[r2SCAN+rVV10] amorphous Si₃N₄ surface with F and NH densities of 4.3 and 4.3 nm⁻², respectively, C atom (bonded to 2 C and N) of intact adsorbed aniline, adsorption density 0.86 nm⁻² (remark: one small patch, and a learned potential made the glass; the surface is metastable, as it has a lower form): bond length C-C = 1.39 Å, bond length C-N = 1.44 Å, height above the adsorbate-free surface's top heavy atom = 0.7 Å
[r2SCAN+rVV10] GaN(0001) surface with 3/4 of the topmost Ga atoms terminated by OH and the remaining 1/4 by H₂O, C atom (in C6H8N, which has no bond to the surface; bonded to 2 C and N) of reacted aniline (turned into C6H8N (with H from the slab, with no bond to the surface)), adsorption density 0.95 nm⁻² (remark: the slab has an unscreened polarization field; the surface is metastable, as it has a lower form; other products may be lower): bond length C-C = 1.39 Å, bond length C-N = 1.44 Å, height above the adsorbate-free surface's top heavy atom = 2.9 Å